First-principles data

compound & theory & remark & lg(k$_{fwd}$/s⁻¹) at 200 °C & lg(k$_{fwd}$/s⁻¹) at 300 °C & lg(k$_{fwd}$/s⁻¹) at 400 °C & log10 of the reverse reaction rate per site in s⁻¹ at unit coverages and 300 °C \\
\hline
*MoO(OH)Br$_2$ → *MoO$_2$Br$_2$ + *H over Mo(110) & harmonic transition-state theory on optB88-vdW//rev-vdW-DF2 & the same calculation in rev-vdW-DF2 missed its lab check on barriers & 8.9 & 9.6 & 10.1 & -0.2 \\